- gaseous thiophene, S atom (bonded to 2 C), free molecule: CCSD(T) with a fixed core hole on r2SCAN+rVV10 geometries S 2p3/2 chemical shift referenced to the sulfur atom bonded to 2 H in the free H$_2$S molecule -0.33 eV
- clean (110) surface of tungsten, band of the C-O stretch of O bonded to C and two W (the lower in wavenumber of 2 such; one mode per cell) at the reacting site after the step Mo(CO)6 → Mo(CO)5* + CO*, supercell cross-section 1.1 nm²: rev-vdW-DF2 (remark: not checked against measurements; the product may have lower forms) infrared intensity per cell for polarization perpendicular to the surface 0.6 km/mol
- polar orthorhombic (Pca21) ZrO2 with La on 12.5% of the cation sites and Mo on 6.25% of the cation sites, stress-free, one quasi-random Zr26La4Mo2O64 cell, single domain, axis 1 the long one and 3 along the polarization as counted from fluorite: r²SCAN (remark: not checked against measurements) elastic constant C$_{11}$ 190 GPa, elastic constant C$_{22}$ 299 GPa, elastic constant C$_{33}$ 309 GPa, elastic constant C$_{23}$ 104 GPa, elastic constant C$_{13}$ 56 GPa, elastic constant C$_{12}$ 73 GPa
- A-type La$_2$O$_3$, La-site Co, charge +2, spin 3, about Cs symmetry, nucleus: O with 5 La at 2.67 to 2.81 Å and 4 O at 2.96 to 2.98 Å, 3.35 Å from the atom with the most spin: PBEsol on HSE06 geometries (remark: a lower, rearranged state exists; not a gapped ground state in this method) Fermi contact hyperfine coupling a$_{iso}$ of ¹⁷O -3.41 MHz, anisotropic ¹⁷O hyperfine coupling constant b (A∥ = a + 2b) -14.0 MHz, ¹⁷O C$_Q$ -9.70 MHz, Voronoi spin population of the atom 0.607 electrons
- tetragonal SrTiO$_3$, Ti-site Co, charge -2, spin 3/2, about Ci symmetry, nucleus: O with 1 Ti at 1.81 Å, 1 Co at 2.05 Å and 4 Sr at 2.70 to 2.79 Å, 2.05 Å from the atom with the most spin, mean of 6 alike: DD-PBE0 on HSE06 geometries (remark: some of the distortion may be the host's own) Fermi contact hyperfine coupling a$_{iso}$ of ¹⁷O -16.2 MHz, anisotropic ¹⁷O hyperfine coupling constant b (A∥ = a + 2b) -2.25 MHz, ¹⁷O C$_Q$ -0.67 MHz, Voronoi spin population of the atom 0.042 electrons
- amorphous mixed oxide of indium, gallium and zinc in the atomic proportions 1:1:2, Ga atom (bonded to 4 O; 3.28 Å from the defect) at an O vacancy (charge +2; the missing O was bonded to 1 Ga and 2 Zn; nearest metals Zn at 2.4 Å, Zn at 2.5 Å, Ga at 3.0 Å, Zn at 3.1 Å and Ga at 3.3 Å): r²SCAN (remark: such values missed their lab check; a learned potential made the glass) ⁷¹Ga quadrupolar coupling constant C_Q 7.6 MHz, electric-field-gradient (EFG) asymmetry η 0.87
- cubic Y$_2$O$_3$ (Ia-3), Y-site Si adjacent to O-site N, charge -1, spin 1/2, on the Y site with 6 O at a mean 2.28 Å, about C1 symmetry, nucleus: Si with 3 O at 1.69 to 1.73 Å and 1 N at 1.74 Å, part of the defect, 3.77 Å from the atom with the most spin: DD-PBE0 on HSE06 geometries (remark: this charge is never the stable one) Voronoi spin population of the atom 0.005 electrons
- bare buckled-dimer Ge(100)-p(2×2) surface, band of the N-C stretch of CH3 bonded to N (mixed with the C-C stretch of CH3 bonded to C; the 3rd highest in wavenumber of 3 such; 3 modes per cell) at the reacting site after the step Hf(NEtMe)4 → Hf(NEtMe)3* + NEtMe*, supercell cross-section 1.3 nm²: rev-vdW-DF2 (remark: the product may have lower forms) intensity-weighted band centre (harmonic) 975 cm⁻¹
- rutile GeO2 (P42/mnm) with Ta on 2.08% of the Ge sites (7.5×10²⁰ cm⁻³), periodic array of neutral dopants, at the undoped r2SCAN lattice, no spin-orbit coupling: r²SCAN (remark: not checked against measurements; dopant states pin the Fermi level, so the carrier count is an estimate) scattering potential of the dopant for conduction electrons (product of cell volume and r.m.s. matrix element, wave vector change 0.62 Å⁻¹, 1.07 eV from the band edge) 16 eV Å³
- the aqueous cleavage of the Ge-H bond of Ge(GeH3)(SiH3)2-H (a cluster model of SiGe) by water, 3 further explicit waters, in pure water, direct path with no adduct: ωB97M-V/C-PCM//B3LYP-D4 (remark: this method missed its lab check) ΔG$_{RC}$ relative to isolated reactants (T = 25 °C) 33.3 kJ mol⁻¹, G(TS) − ΣG(isolated reactants) at 25 °C for Ge–O formation and Ge–H scission with H transfer 218.5 kJ mol⁻¹, Gibbs free energy change from the separated reactants to the product complex at 25 °C 33.9 kJ mol⁻¹
- bare Rh(111), ordered monolayer of the phosphonic acid C6H7O3P (R-PO(OH)2 → RPO3H* + ½ H2, R = phenyl), 4.02 molecules per nm², 2 per cell: rev-vdW-DF2 (remark: this kind of calculation missed its lab check; such tilts were far too large) average tail tilt angle from the surface normal 29.5 °
- GaP, Ga-site Au, charge +1, spin 3/2, about Td symmetry, nucleus: Ga with 4 P at 2.36 Å, 6.67 Å from the atom with the most spin, mean of 12 alike: PBEsol on HSE06 geometries (remark: the ground state is unsure; a mean over unlike nuclei or directions; not a gapped ground state in this method) Voronoi spin population of the atom 0.000 electrons
- rocksalt CaO with 8 Ca replaced by Ba in a supercell of 16 formula units, monodomain at 0 K and constant strain, one unstressed quasi-random configuration, SG P1, pseudocubic lattice parameters a ≤ b ≤ c: r2SCAN+rVV10 with PBEsol's Born charges and ε∞ (remark: not checked against measurements; the field probably drives it into or near another form) relative permittivity ε$_r$ in the b direction from the D–E chord between ±1 MV/cm 46.2, electric-field-induced polarisation at 1 MV/cm along the stiffer of +b and −b 2.47 μC cm⁻², ESD at 1 MV/cm along b (stiffer bias polarity) 1.20 J/cm³, induced polarization ΔP at E = 1 MV/cm in the more polarizable sense of b 5.54 μC cm⁻², b-axis energy storage density (ESD) at 1 MV/cm in the softer sense 3.61 J/cm³
- Pt$_2$Al$_3$ (P-3m1), anti-site disordering, LRO parameter 0.00, ordered = 1, random = 0: r2SCAN on PBEsol geometries (remark: the lattice partly rebuilt itself on relaxing; a cell changed shape, which a film might not allow; not fully relaxed) DOS at E$_F$ 0.27 states/(eV atom), total energy per atom referenced to the perfect lattice 0.343 eV per atom
- the gas-phase reaction MoCp2 + Si(OH)(NH2)3 → MoH(OSi(NH2)3)Cp2, second reactant: a molecular model of a silanol on nitride; surface modeled: silicon nitride: transition-state theory with Eckart tunneling on ωB97M-V//ωB97X-D3(BJ) (remark: not checked against measurements; needs a change of spin, so may be far slower; another path, which needs no crossing of spins, may set the rate) log10(k$_∞$/k$_{coll}$) at 100 °C on the singlet surface -12.8, log10(k$_∞$/k$_{coll}$) at 200 °C on the singlet surface -11.7, log10(k$_∞$/k$_{coll}$) at 300 °C on the singlet surface -10.9, log10(k$_∞$/k$_{coll}$) at 400 °C on the singlet surface -10.3
- bare α-Al2O3(0001), reaction SiCl4 → SiCl3* + Cl* (dissociative adsorption), slab area 1.37 nm² per cell: r2SCAN+rVV10 new Si-O bond length in the product 1.59 angstrom, new Cl-Al bond length in the product 2.14 angstrom
- TiSi$_2$ (Cmcm), neutral Ti vacancy, Δμ$_i$ ≤ 0 and vacancy E$_f$ ≥ 0 as the only bounds on the rich limits, no limits from other compounds: r²SCAN (remark: not checked against measurements) Ti-rich formation energy 2.69 eV, Si-rich formation energy 1.27 eV
- initially adsorbate-free Al(111) slab with Cl added at an areal density of 10.9 nm⁻², recoil ejection of AlCl from the surface, kick along the outward normal to the group fragment of 1 Al and 1 Cl as a whole with ligands that it shared with its neighbours, which has 7 Al-Al and 1 Cl-Al bonds to the surface and whose Al lies 5.66 Å below the highest atom, 0.83 nm² cell at 0 K, one trajectory after a recoil of 3.125 eV: r2SCAN molecular dynamics net potential-energy increase ΔE$_p$ after 192.46 fs 2.16 eV, net potential-energy increase ΔE$_p$ after 254.79 fs 2.49 eV, net potential-energy increase ΔE$_p$ after 317.13 fs 2.43 eV, net potential-energy increase ΔE$_p$ after 367.77 fs 2.40 eV, net potential-energy increase ΔE$_p$ after 418.42 fs 2.35 eV, net potential-energy increase ΔE$_p$ after 472.96 fs 2.29 eV
- InGaZnO$_4$ in a low-density amorphous state at 5.24 g/cm³, O atom (bonded to 1 In, 2 Ga and 1 Zn; 2.88 Å from the defect) at an O vacancy holding one H (charge -1; as H on metal; the missing O was bonded to 2 In and 1 Zn; nearest metals In at 1.5 Å, In at 1.8 Å, Zn at 2.1 Å, Ga at 3.3 Å and Zn at 3.5 Å): r²SCAN (remark: such values missed their lab check; a learned potential made the glass; it may ionize in a larger cell; metals trap two of the electrons, and in HSE06 such forms are almost never as stable as charge +1) ¹⁷O quadrupolar coupling constant C_Q 4.06 MHz, electric-field-gradient (EFG) asymmetry η 0.67
- RuCl₂(CO)₃* → RuCl(CO)₃* + Cl* on Ru(0001) precovered with 23.6 B/nm², 1.02 nm² surface supercell: harmonic transition-state theory on optB88-vdW//rev-vdW-DF2 (remark: the same calculation in rev-vdW-DF2 missed its lab check on clean surfaces' barriers; the layer has a lower arrangement that the search missed; the saddle has no imaginary mode on a rigid slab; the search may have missed a lower arrangement of the layer; may be too fast, as any rise to the separated fragments isn't counted; further bonds break past the saddle) log10 of the reactive sticking coefficient at 300 °C 0.0
- Al$_2$O$_3$ (amorphous) on Ga$_2$O$_3$(-201) (β phase), Ga atom (bonded to 1 H at 1.75 Å and 3 O at 1.79 to 1.83 Å; bonded to the added H; 0.5 Å into the β-Ga2O3 from the interface) at an O vacancy with added 2 H (charge +2; 2.4 Å into the β-Ga2O3 from the interface) in a stack: HSE06 ΔSCF (remark: atoms' shifts narrowly missed their lab check; one small model of the interface; the glass has partly ordered) Ga 2p chemical shift relative to the same atom in the absence of the defect 1.01 eV
- ferroelectric orthorhombic HfO$_2$, native O interstitial adjacent to the H interstitial, charge -3, C1 symmetry, local vibrational mode: the 3rd highest of 4: r²SCAN harm. freq. 1005 cm⁻¹, vibrational wavenumber in the harmonic approximation using a cell with 96 sites and a single k point 1013 cm⁻¹, harmonic vibrational frequency with ¹⁸O substituted for ¹⁶O at the defect O atom 1003 cm⁻¹
- β-Si3N4(0001) with 6.0 NH2 and 6.0 NH per nm², band of the twist of NH2 bonded to Hf and Si (mixed with the rock of NH2 bonded to Hf and Si; one mode per cell) at the reacting site before the step N-Hf(NH2)(NEtMe)2* + NH3 → N-Hf(NH2)2(NEtMe)* + HNEtMe (earlier: Hf(NEtMe)4 binds at N-H and loses NEtMe as HNEtMe, then NH3 replaces the grafted group's NEtMe with NH2, releasing HNEtMe), 1.5 nm² cell: r2SCAN+rVV10 (remark: such values missed their lab check in r2SCAN+rVV10) harm. freq. 919 cm⁻¹
- amorphous indium gallium oxide with an atomic In:Ga ratio of 1:5, O atom (bonded to 1 In and 2 Ga at 1.83 to 2.34 Å), defect-free quenched configuration #3: r²SCAN (remark: such values missed their lab check; a learned potential made the glass) ¹⁷O quadrupolar coupling constant C_Q 5.69 MHz, electric-field-gradient (EFG) asymmetry η 0.63